{"compound": "4H-SiC", "system": "(As_Si–V_Si) defect complex, 4H polytype, charge -2, spin 1/2, on the quasi-cubic site of Si and the quasi-cubic site of Si, about C1 symmetry, nucleus: Si with 4 C at 1.84 to 1.90 Å, 1.84 Å from the atom with the most spin", "method": "HSE06", "remark": "the isotropic part lacks core polarization", "isotropic hyperfine interaction with the ²⁹Si nucleus [MHz]": 31.4, "A_dip(²⁹Si) (A∥ = A_iso + 2A_dip) [MHz]": 1.08}